Simulation summary

## Pd<sub>3</sub>Ni<sub>5</sub> (space group Pm, monoclinic), +1.2% biaxial strain in the (001) plane
SevenNet-0 (machine-learned potential) results
E<sub>strain</sub>: 3.022 meV atom⁻¹
average in-plane normal stress (+ tensile, − compressive): 3.291 GPa